DFT results

CHOH adsorbed on CO-precovered Ru(0001) with 5.9 CO per nm², 1.02 nm² cell by rev-vdW-DF2 (remark: an adsorbed state may be short-lived) => Bader charge on the adsorbate (net) -0.27 e, work-function difference between the surface with and without the adsorbate -0.13 eV, highest harmonic vibrational frequency of the adsorbate 3389 cm^-1